Computed values

[DFT (PBE)] PbSrGe₂O₆ [P4/mmm, tetragonal]: lowest optical phonon at the zone centre (negative if imaginary) = 47.46 cm⁻¹
[SevenNet-l3i5 (machine-learned potential)] ordered Zr₀.₅Ti₀.₅N [P4/mmm, tetragonal], biaxially strained by +1% in the (110) plane: volume = 11.3 Å³/atom
[DFT (PBEsol)] ordered ZnS₀.₇₅Se₀.₂₅ [P3m1, trigonal], uniaxial [11-20] strain of +2%, laterally clamped: mean distance to the nearest neighbour = 2.343 Å, shortest distance from Zn to its first shell of neighbours = 2.322 Å, longest distance from Zn to its first shell of neighbours = 2.455 Å
[CHGNet 0.3.0 (machine-learned potential)] Hg2ZnTe3 [Imm2], +2% uniaxial strain along [010] (remark: doubtful: it relaxed to a cell whose proportions differ from the given one's by over 8%): volume = 34.1 Å³/atom
[SevenNet-l3i5 (machine-learned potential)] HfNbO4 [P21/c]: bulk modulus = 217 GPa
[revPBE] cubic rhenium trioxide, P = 10 GPa (remark: doubtful): density of states within about 0.2 eV of the Fermi level = 0.213 states/eV per atom
[DFT (PBEsol)] MgCdHgSe₃ [P3m1, trigonal]: bulk modulus = 50 GPa
[PET-OMat-S (machine-learned potential)] Zr₂NbCN₂ [I4mm, tetragonal]: lowest optical phonon at the zone centre (negative if imaginary) = 155.2 cm⁻¹